Calculated properties

ordered Zr₀.₅Ti₀.₅N in R-3m, (11-20)-oriented surface, t_film = 7.8 Å | GGA-PBEsol | ⟨dNN⟩ 2.058 Å | slab thickness between the outermost nuclei 6.107 Å | minimum atomic pair distance r_min 1.958 Å
SnCdSSe in R3m, freestanding sheet, 1L | HSE06@PBE (remark: doubtful) | IP 6.14 eV